DFT results

* H-terminated Ge(111) (one H per top Ge atom) with 3.2 H per nm² additionally adsorbed, simulation cell with a 1.25 nm² cross-section parallel to the surface: HSE06//r2SCAN+rVV10 (remark: a rebuilt layer, which a real surface needn't reach; r2SCAN+rVV10 missed its lab check on level shifts) ΔV$_{vac}$ relative to the unmodified surface, referenced to the bulk-like potential in the slab interior -0.01 eV
* initially bare β-Si3N4(10-10), after replacing 3.0 N per nm² by 3 Br each, 1.32 nm² cell: rev-vdW-DF2//r2SCAN+rVV10 (remark: a rebuilt layer, which a real surface needn't reach; this coverage is unstable against its neighbours, or a lower structure was missed) ΔV$_{vac}$ relative to the unmodified surface, referenced to the bulk-like potential in the slab interior -0.27 eV